First-principles data

## B2 AlDy
BEEF-vdW results
net magnetic moment: 2.32 μB per atom